Calculated properties

bare monoclinic HfO2(-111), one impact of a neutral 50 eV Xe atom, incident along the normal, aimed at a point 0.1 Å from the highest Hf atom, on a line that passes 1.69 Å from O at the top and 0.10 Å from Hf 0.9 Å below the top, slab at 0 K, depths below the host's highest atom, negative above it
functional: r2SCAN molecular dynamics
remark: one trajectory, not a mean
ΔPE at 460.1 fs: 16.65 eV

Si(100)-(2×1) with F-saturated dimers (1 F on each dimer Si), one impact of a neutral 50 eV Ar atom, straight down the normal, aimed 1.28 Å off the F atom sitting 1.5 Å above the top and 1.26 Å off the Si atom at the top, slab at 0 K, depth measured downward from the host's highest atom, negative above
functional: r2SCAN molecular dynamics
remark: one trajectory, not a mean
ΔPE at 27.9 fs: 10.01 eV
ΔPE at 33.6 fs: 18.33 eV
ΔPE at 34.9 fs: 19.65 eV
ΔPE at 70.4 fs: 21.14 eV
ΔPE at 159 fs: 32.41 eV
ΔPE at 258 fs: 25.77 eV

reconstructed amorphous Al2O3 with F, one impact of a neutral 25 eV Ar atom, perpendicular incidence, target point 0.1 Å from the highest Al, line 0.84 Å from F lying 1.3 Å above the top and 0.10 Å from Al lying at the top, substrate at 0 K, depth zero at the host's highest atom and negative above it
functional: r2SCAN molecular dynamics
remark: one trajectory, not a mean; a learned potential made the glass
ΔPE at 63.4 fs: 12.85 eV
ΔPE at 91.9 fs: 14.12 eV
ΔPE at 120.9 fs: 13.57 eV
ΔPE at 146 fs: 13.04 eV
ΔPE at 173.7 fs: 12.03 eV
ΔPE at 215.4 fs: 10.38 eV

restructured a-Si3N4 with NH2 and NH, one impact of a neutral 25 eV Ne atom, perpendicular impact on a slab at 0 K, lateral offsets of 1.12 Å from N lying 4.2 Å below the uppermost host atom and 0.41 Å from Si lying 5.2 Å below it, depth negative above that atom
functional: r2SCAN molecular dynamics
remark: one trajectory, not a mean; a learned potential made the glass
ΔPE at 0.8 fs: 0.00 eV
ΔPE at 5 fs: 0.02 eV
ΔPE at 9.3 fs: 0.08 eV
ΔPE at 13.5 fs: 0.17 eV
ΔPE at 17.7 fs: 0.29 eV
ΔPE at 21.9 fs: 1.03 eV

AlN(10-10) terminated by one OH per surface Al atom and one H per surface N atom, recoil ejection of NH from the surface, 10.84 eV center-of-mass recoil of NH along the outward normal, with its N atom 2.25 Å below the highest atom and 3 N-Al bonds to the substrate, cell area 0.93 nm², T = 0 K, one trajectory
functional: r2SCAN molecular dynamics
ΔPE at 4.67 fs: 1.75 eV
ΔPE at 10.19 fs: 5.40 eV
ΔPE at 17.66 fs: 7.39 eV
ΔPE at 28.11 fs: 8.01 eV
ΔPE at 42.34 fs: 8.92 eV
ΔPE at 61.73 fs: 9.79 eV

initially bare Ge(100), with buckled dimers (p(2×2)), then modified (added Cl: 12.5 per nm²), recoil ejection of GeCl2 from the surface, kick along the outward normal to the group GeCl2 as a whole, which has 2 Ge-Ge bonds to the surface and whose Ge lies 1.46 Å below the highest atom, 1.28 nm² cell at 0 K, one trajectory after a recoil of 3.313 eV
functional: r2SCAN molecular dynamics
ΔPE at 386.46 fs: 2.65 eV
ΔPE at 493.64 fs: 2.39 eV
ΔPE at 605.27 fs: 2.48 eV

GaN(10-10), with one F on each top Ga and one H on each top N, recoil ejection of F from the surface, kick along the outward normal to the F atom, which has 1 F-Ga bond to the surface and is outermost, 0.99 nm² cell at 0 K, one trajectory after a recoil of 6.153 eV
functional: r2SCAN molecular dynamics
ΔPE at 7.09 fs: 1.33 eV
ΔPE at 15.47 fs: 2.95 eV
ΔPE at 24.47 fs: 4.01 eV
ΔPE at 37.97 fs: 4.75 eV
ΔPE at 52.97 fs: 5.13 eV
ΔPE at 69.47 fs: 5.37 eV

monolayer hexagonal BN (h-BN), freestanding, one impact of a neutral 50 eV Ar atom, incident at 75° from the normal, on a line that passes 1.75 Å from N at the top and 1.78 Å from B at the top, slab at 0 K, depths below the host's highest atom, negative above it
functional: r2SCAN molecular dynamics
remark: one trajectory, not a mean
ΔPE at 26 fs: 0.69 eV
ΔPE at 30.2 fs: 1.05 eV
ΔPE at 40.4 fs: 2.91 eV
ΔPE at 47.3 fs: 2.27 eV
ΔPE at 69.3 fs: 2.68 eV
ΔPE at 87 fs: 1.98 eV